According to r2SCAN, the (-121) surface plane of ordered Mg0.5Cd0.4375Zn0.0625Te0.25Se0.75 (P1) has a surface energy γ of 0.4 J m⁻².
According to derived from a search for surface states (r2SCAN), LaYO4 (Cm) has a fraction of the bulk semilocal band gap retained at the surface of 87 %.